Computed values

Within scalar-relativistic PBE0, a single gas-phase pair of neutral O and Re atoms (lowest state found, referenced to the free atoms) (remark: not checked against measurements; lacks spin-orbit coupling, which matters here) is found to have an interatomic potential at 0.8 Å of 145.1 eV, an interatomic potential at 0.9 Å of 80.72 eV, an interatomic potential at 1 Å of 44.24 eV, an interatomic potential at 1.1 Å of 22.44 eV, an interatomic potential at 1.2 Å of 9.389 eV and an interatomic potential at 1.3 Å of 1.792 eV.
Within rev-vdW-DF2, WSe2 (2H, freestanding monolayer, 2% biaxial tension) with N in place of one Se atom (remark: such values missed their lab check) is found to have a (1+/0) defect level above the top of the valence band of -0.13 eV, a donor ionization energy (1+/0) of 1.50 eV, a (+1/0) charge transition level relative to the vacuum level of -5.53 eV, an acceptor ionization energy (0/1−) of 0.73 eV, a (0/1−) defect level below the bottom of the conduction band of 0.64 eV and a (0/-1) charge transition level relative to the vacuum level of -4.67 eV.
the gas-phase ion-pair formation e⁻ + SrF2 → SrF⁺ + F⁻ + e⁻ was studied in B2GP-PLYP-D3(BJ)//ωB97X-D3(BJ) (remark: not checked against measurements), where its 0 K thermochemical threshold energy equals 7.90 eV.
Within B2GP-PLYP-D3(BJ)//ωB97X-D3(BJ), the AlCl + I⁻ channel of DEA to gaseous AlClI (remark: not checked against measurements) is found to have a 0 K thermochemical threshold energy of -1.30 eV.
Within LAK on r²SCAN geometries, an O atom (neighbours In at 2.16 Å (which has 5 O), In at 2.17 Å (4 O), In at 2.25 Å (6 O), In at 2.33 Å (6 O); 2.86 Å from the defect) at an O vacancy (charge +1; the missing O was bonded to 3 In and 1 Zn; nearest metals Zn at 2.0 Å, In at 2.1 Å, In at 2.5 Å, In at 3.0 Å and Zn at 3.6 Å) in amorphous In-Ga-Zn oxide (In:Ga:Zn = 4:2:3) (remark: not checked against measurements; a learned potential made the glass; it may ionize in a larger cell; this form is never the stable one in HSE06) is found to have a ¹⁷O isotropic hyperfine coupling constant of -95.0 MHz, a ¹⁷O hyperfine coupling A_xx (smallest-magnitude principal value) of -84.0 MHz, an intermediate-magnitude principal value of the ¹⁷O hyperfine tensor of -84.0 MHz and a principal value of A(¹⁷O) with the largest magnitude of -116 MHz.
orthorhombic Pca2_1 Hf0.5Zr0.5O2 with Gd and Ti on 12.5% and 6.25% of the cation sites and compensating V_O on 3.12% of the O sites (stress-free, one Hf13Zr13Gd4Ti2O62 SQS, monodomain, 1 = long axis, 3 = polarization direction with fluorite as the nonpolar reference) was studied in DFT-HSE06 (remark: not checked against measurements; the polar phase is strongly distorted), where its elastic modulus C44 equals 75 GPa, its elastic modulus C55 equals 64 GPa and its elastic modulus C66 equals 85 GPa.
An ordered monolayer of the phosphonic acid C11H25O3P (R-PO(OH)2 → RPO3H* + H*, R = undecyl, H* on a surface anion) on clean (101) facet of anatase-phase TiO2 was studied in rev-vdW-DF2 (remark: not checked against measurements; a small difference, which magnifies errors; at one density or more, protons moved, so the layer isn't quite the equation's product), where its grafting energy per additional molecule between grafting densities of 3.45 and 5.17 nm⁻² (negative = favourable) equals -2.2 eV.
An O atom (neighbours Ga at 1.87 Å (which has 3 O), In at 2.11 Å (4 O), In at 2.22 Å (4 O); 2.26 Å from the defect) at an O vacancy holding one H (charge +1; as H on metal; the missing O was bonded to 1 In, 1 Ga and 1 Zn; nearest metals Ga at 1.6 Å, Zn at 2.1 Å, In at 2.5 Å, Zn at 3.0 Å and In at 3.6 Å) in amorphous InGaZnO4 of low density (5.24 g/cm³) was studied in LAK ΔSCF on r²SCAN geometries (remark: not checked against measurements; a learned potential made the glass; without the cell's charged background, about 0.2 eV higher per unit of positive charge), where its oxygen 1s core-level binding energy minus its mean value in the film without defects equals 0.29 eV.
the dissociation step *SiHCH2CHCH2 → *CH2CHCH2 + *SiH on the (111) facet of NiSi terminated by both Ni and Si was studied in harmonic transition-state theory on r²SCAN+rVV10//rev-vdW-DF2 (remark: the same calculation in rev-vdW-DF2 missed its lab check on barriers; the surface itself rearranges), where its log10 of the forward rate constant in s⁻¹ at 200 °C equals 3.6, its log10 of the forward rate constant in s⁻¹ at 300 °C equals 5.4 and its log10 of the forward rate constant in s⁻¹ at 400 °C equals 6.7.
A C vacancy with 3 N in place of 3 Si beside it (charge -3; 3.8 Å into the 4H-SiC from the interface at the Si face (0001) of 4H-SiC; nearest its centre are N at 0.9 Å, C at 2.0 Å and Si at 2.0 Å) in a stack of SiO2 on 4H-SiC(0001) and (000-1) was studied in PBEsol on HSE06 geometries (remark: atoms' shifts narrowly missed their lab check; one small model of the interface; includes a wider rearrangement of the stack; atoms move off their sites), where its initial-state C 1s XPS shift produced by the defect at a single atomic site 5.1 Å from its center equals -0.78 eV and its initial-state C 1s XPS shift produced by the defect at a single atomic site 5.9 Å from its center equals -0.83 eV.
Within r²SCAN + T-matrix and Boltzmann transport, Zn_{Si} in diamond cubic Si (1×10²⁰ cm⁻³ of defects in the -2 charge state, neglecting phonon-carrier scattering) (remark: this method missed its lab check on dopants that give free carriers) is found to have a κ_lat(200 K) of 136 W/(m K), a κ_lat(400 K) of 68.5 W/(m K) and a κ_lat(600 K) of 47.0 W/(m K).
Within ωB97M-V//ωB97X-D3(BJ), the gas-phase ion-pair formation e⁻ + Co(CO)(NO)(SMe2) → Co(NO)(SMe2)⁻ + CO⁺ + e⁻ (remark: not checked against measurements; spin-contaminated) is found to have a 0 K thermochemical threshold energy of 15.45 eV.
Within ωB97M(2)//PBE0-D3(BJ), the gas-phase reaction VBr4 → VBr3 + Br (remark: the program warned about an electronic state) is found to have a bond dissociation energy at 298 K (as an enthalpy) of 271.9 kJ mol⁻¹.
Within DFT-PBEsol, the band of the Si-O stretch of O bonded to In and Si (one mode per cell) at the reacting site after the step O-H* + InMe3 → O-InMe2* + CH4 on OH-terminated α-cristobalite SiO2(101) with 4.9 single Si-OH groups per nm² (lateral cell size 1.6 nm²) (remark: not checked against measurements; the product may have lower forms; rough, from few k-points) is found to have an I_IR per cell (in-plane, x + y) of 130 km/mol.
Within DFT (LDA), (Mg, Nb)-codoped w-GaN with Mg on 16.7% and Nb on 8.33% of cation sites (zero pressure, one Ga36Mg8Nb4N48 SQS, single-domain state) (remark: not checked against measurements) is found to have a piezoelectric modulus e33 of 1.15 C m⁻², a piezoelectric modulus e31 of -0.44 C m⁻², a piezoelectric modulus e15 of -0.29 C m⁻² and a piezoelectric modulus e31,f of a laterally clamped film of -0.83 C m⁻².
an overlayer of CH3C on the N-terminated (10-11) surface of ε-TaN (simulation cell of 1.12 nm² in the surface plane) was studied in optB88-vdW//rev-vdW-DF2 (remark: not checked against measurements; the surface itself rearranges; lies above a mixture of thinner and denser layers in rev-vdW-DF2), where its adlayer formation energy per adsorbate at 8.0/nm², with gaseous CH4 and H2 as reference states equals 2.03 eV.
Within ωB97M-V/SMD//B3LYP-D4, the aqueous cleavage of the B-O bond of B(OH)2-OSi(OH)3 (a cluster model of borosilicate glass) by water (helped by F⁻) (3 further explicit waters, etchant at 1 mol/L, associative path) (remark: this method missed its lab check) is found to have an electronic energy of the pre-reaction complex with respect to the separated reactants of -69.5 kJ mol⁻¹, an electronic energy of TS1 (B–O bond formation) relative to the isolated reactants of -51.1 kJ mol⁻¹, an electronic energy of formation of the first intermediate (adduct) from the isolated reactants of -60.1 kJ mol⁻¹, an electronic energy of the hydrogen-transfer transition state (TS2) referenced to the infinitely separated reactants of -45.2 kJ mol⁻¹, an INT2 (adduct) electronic energy relative to infinitely separated reactants of -53.7 kJ mol⁻¹ and an electronic energy of the third transition state (B–O bond breaking with hydrogen transfer) with respect to the isolated reactants of -34.9 kJ mol⁻¹.
Within optB88-vdW//rev-vdW-DF2, the reaction Ru(C6H6)(chd)* → Ru(cyclo[CCHCHCHCHCH])(chd)* + H* on Ru(0001) precovered with 2.5 CN per nm² (1.59 nm² cell, chd: 1,3-cyclohexadiene) (remark: this method puts whole depositions too far uphill) is found to have an energy of reaction with all species adsorbed separately of -2.73 eV.
Within rev-vdW-DF2//r²SCAN+rVV10, the reaction O-H* + MoCl5 → O-MoCl4* + HCl at a full inhibitor layer of 1-octanethiol (bound by OctSH + OH* → C8H17S* + H2O; 4.5 per nm²) on amorphous Al2O3 with 7.2 OH per nm² (1.11 nm² cell) (remark: not checked against measurements; one patch of a glass that a learned potential made; the separated products may be too high; the slab has a lower form) is found to have an overall reaction energy, separated reactants to separated products of 0.75 eV.
Within ωB97M-V without VV10//ωB97X-D3(BJ), gaseous AsH2(SiMe3) (name: (trimethylsilyl)arsine) (remark: not checked against measurements) is found to have an α_iso (static, electronic) of 14.9 Å3.
An O atom (bonded to 2 In and 2 Zn; 3.98 Å from the defect) at interstitial H (charge -1; as H on metal; nearest metals In at 1.8 Å, In at 2.0 Å, In at 2.9 Å, In at 2.9 Å and In at 3.0 Å) in indium zinc oxide (amorphous, 1 In per 1 Zn) was studied in DFT-r2SCAN (remark: such values missed their lab check; a learned potential made the glass; usually not the lowest form at this charge), where its ¹⁷O NMR quadrupolar coupling parameter C_Q equals 2.09 MHz and its electric-field-gradient (EFG) asymmetry η equals 0.71.
the aqueous cleavage of the Zr-O bond of Zr(OH)3-OZr(OH)3 (a cluster model of ZrO2) by two HF (3 further explicit waters, etchant at 1 mol/L, its parts already together, a path on which the metal first binds the new group) was studied in ωB97M-V/C-PCM//B3LYP-D4 (remark: this method missed its lab check; includes the metal's uptake of water; the metal may hold too few waters; forms with a further bridge, which can be much lower, were left out), where its G_rel of intermediate 3 (bond intact, new non-H2O ligand on metal, zero at separated reactants, 25 °C) equals -172.8 kJ mol⁻¹, its fourth transition-state free energy with respect to infinitely separated reactants (zirconium–oxygen bond cleavage, 25 °C) equals -165.4 kJ mol⁻¹ and its product-complex free energy at 25 °C, referenced to the free reactants equals -163.6 kJ mol⁻¹.
HCOOH on 4H-SiC(0001) terminated by one H atom per surface Si atom (molecular adsorption, coverage 1.02 nm⁻²) was studied in r²SCAN+rVV10, where its substrate deformation energy E_def,sub equals 0.00 eV, its adsorbate deformation energy equals 0.00 eV, its interaction energy between the deformed adsorbate and the deformed surface equals -0.18 eV, its E_c^nl contribution to E_ads equals -0.11 eV, its ΔZPE of adsorption equals 0.01 eV and its highest adsorbate harmonic frequency equals 3627 cm-1.
Within DFT-r2SCAN, the Ge vacancy at the perfect screw dislocation in Ge (space group Fd-3m) (Burgers vector 1/2⟨110⟩, line along ⟨110⟩, core structure: glide set, reconstructed with a double period, one defect per 16.1 Å of line) (remark: this method missed its lab check in Si; the clean core has a lower form) is found to have a defect–dislocation interaction energy at defect charge q = 0, with attraction counted as positive of 1.78 eV and a defect–dislocation interaction energy at defect charge q = -2, with attraction counted as positive of 1.61 eV.